Compound & Symmetry & Functional & Remark & Directionally averaged hole effective mass (harmonic mean) [m0] \\
\hline
cubic Sr$_6$SiO$_8$ & Fm$\bar{3}$m & mTASK & - & 1.279 \\
orthorhombic YCuSSe & Cmm2 & r²SCAN & - & 1.010 \\
monoclinic Tl$_2$ZrBr$_6$ & C2/m & GGA-PBEsol & - & 1.266 \\
orthorhombic Mg$_3$HfTi$_2$Ir$_3$Al$_3$ & Imm2 & mBEEF & doubtful & 0.727 \\